Formula  Space group  Case  Functional  Remark  Result
trigonal In4N2PAs  P3m1  Si_P center, 1 in 4  SOGGA11  doubtful: it includes the strain energy of another functional's geometry  energy of substitution 1.43 eV
orthorhombic NaNb3O8  Ibam  -  PBEsol  -  formation energy per atom -2.66 eV/atom
MoN  P31c  -  PBEsol  -  electronic DOS in a window of about ±0.4 eV centered on the Fermi energy 0.404 states/eV per atom
Ti2CrRh  P4/mmm  neutral Ti-on-Rh antisite, 32-atom cell  PBEsol  -  electronic DOS in a window of about ±0.4 eV centered on the Fermi energy 0.907 states/eV per atom
monoclinic Ir3PtGe4  Pm  neutral Ge_i center, 32-atom cell, from the pure elements  BLYP  doubtful: it includes the strain energy of another functional's geometry  defect formation enthalpy ΔH_f 5.43 eV
cubic TiV2Ru(110) surface  F-43m  4.2 Å film  r2SCAN  -  workfunction 4.39 eV
KSr2InBr6  R3  neutral K-on-Sr antisite (site 2 of 2), 30-atom cell  PBEsol  -  net magnetic moment of the simulation cell (spin only) 1 μB; largest local magnetic moment (spin contribution) 0.332 μB
VMo  Fd-3m  neutral V vacancy, 32-atom cell  HISS  -  electronic DOS in a window of about ±0.4 eV centered on the Fermi energy 0.678 states/eV per atom
Ba2Se3  P-1  (010) surface, 9.8 Å film  PBEsol  -  valence band maximum below the vacuum level 3.77 eV
tetragonal InSn2Sb3  I4/mmm  Se_Sb center (next to 1 In and 5 Sn), 1 in 15  HSE06  doubtful  electronic DOS in a window of about ±0.4 eV centered on the Fermi energy 0.413 states/eV per atom
monoclinic ScCoTiSi2(010) surface  C2/m  7.7 Å film  HSE03  -  electronic DOS in a window of about ±0.2 eV centered on the Fermi energy 0.637 states/eV per atom
LaCuO3  Pbcm  (110) surface, 7.6 Å film  vdW-DF-C09  -  conduction band minimum below the vacuum level 3.82 eV
Al5P2Sb3  I-4m2  O substituting for P, 1 in 10  r2SCANh  doubtful: the result may have an error that comes from the set-up or the analysis  largest local magnetic moment (spin contribution) 0.136 μB
monoclinic InGa3P3Sb  Cm  -  M05  -  theoretical energy gap 0.98 eV
trigonal InGaAlSb3  P3m1  -  PBEsol  -  polycrystalline shear modulus in the Voigt-Reuss-Hill approximation 25.14 GPa; isotropic Young's modulus in the Voigt–Reuss–Hill (VRH) scheme 64.27 GPa; elastic modulus C11 85.47 GPa; elastic modulus C12 32.34 GPa; elastic modulus C13 26.74 GPa
trigonal HfTi2SnS8  P3m1  As_S center (site 6 of 8), 1 in 24  r2SCAN+D3(BJ)  -  unit-cell parameter a 3.546 angstrom; lattice constant c 23.19 angstrom; ⟨d⟩ from the doped site to its 3 NNs 2.576 angstrom; atomic volume change ΔΩ/Ω_0 -0.679 %
trigonal LaYZn2In2  P-3m1  -  r2SCAN+rVV10+SOC  -  electronic DOS in a window of about ±0.2 eV centered on the Fermi energy 0.519 states/eV per atom
monoclinic Y2Se3  C2/m  neutral v_Y center (site 3 of 3), 30-atom cell, Y-rich  r2SCAN  -  defect formation enthalpy ΔH_f 8.12 eV
orthorhombic Au4CuGa2  Pbam  neutral Ga_Cu center, 28-atom cell  HSE06  -  electronic DOS in a window of about ±0.4 eV centered on the Fermi energy 0.232 states/eV per atom
B19 WIr(110) surface  -  5.9 Å film  r2SCAN+SOC  -  γ_surf 3.53 J/m2
Mo4GaGeC2  P-6m2  Si substituting for Ge, 1 in 4  r2SCAN  -  electronic DOS in a window of about ±0.4 eV centered on the Fermi energy 0.540 states/eV per atom
monoclinic TaPt2SSe5  Cm  neutral v_Se center (site 1 of 5), 36-atom cell, from the pure elements  r2SCAN+D3(BJ)  doubtful: a reported test of magnetic order or of stability may not show what is said of it  defect formation enthalpy ΔH_f 0.35 eV
monoclinic CaBiO2Cl(010) surface  P21/m  4.1 Å film  SevenNet-l3i5+D3(BJ) (machine-learned potential)  -  γ_surf 0.64 J/m2
tetragonal LaNiAs2(100) surface  P4/nmm  5.9 Å film  PBEsol+DMFT  -  largest local d moment surviving at long times in the paramagnet 0.117 μB; max. d-shell μ_inst 1.018 μB; quasiparticle mass enhancement 1.212